Calculations on a lithium interstitial defect next to zinc-site silver in wurtzite ZnO (charge +1, spin 1/2, about Cs symmetry, nucleus: Zn with 4 O at 1.95 to 1.99 Å, 2.97 Å from the atom with the most spin, mean of 2 alike) with DFT-HSE06 yield a ⁶⁷Zn quadrupolar coupling constant CQ of -8.09 MHz, an EFG asymmetry (Vxx − Vyy)/Vzz of 0.68, an atomic spin population (Voronoi partitioning) of 0.004 electrons, a s-projected spin magnetization within the atom's PAW sphere of -0.002 electrons, a p-orbital spin population in the atom's PAW sphere of -0.002 electrons and an integrated d spin density inside the atomic PAW sphere of 0.007 electrons.

Calculations on a vacant oxygen site next to a zinc antisite on the gallium site in InGaZnO4 (space group P2/m, #10) (Ga and Zn ordered in rows, charge 0, spin 1/2, on the O site with 2 Ga and 2 Zn at a mean 1.99 Å, about Cs symmetry, nucleus: Zn with 4 O at 1.97 to 2.12 Å, part of the defect, 3.35 Å from the atom with the most spin) with r2SCAN on HSE06 geometries (remark: this charge is never the stable one) yield a ⁶⁷Zn quadrupolar coupling constant CQ of 37.5 MHz and an atomic spin population (Voronoi partitioning) of 0.111 electrons.